{"formula": "Pd3Ag2Sn", "sg": "Cmmm", "xc": "DFT (r2SCAN)", "mean Bader charge on palladium atoms [e]": -0.30, "mean Bader charge on silver atoms [e]": 0.06, "mean Bader charge on tin atoms [e]": 0.77}
{"formula": "CdRuO4", "sg": "#13", "xc": "DFT (r2SCAN)", "mean Bader charge on cadmium atoms [e]": 1.42, "mean Bader charge on ruthenium atoms [e]": 2.25, "mean Bader charge on oxygen atoms [e]": -0.92}